Crystal; Symmetry; Case; Method; Work function [eV]
rhombohedral Zr3C2; R-3c; (0001) facet, film 5.4 angstroms in thickness; DFT-PBEsol; 4.20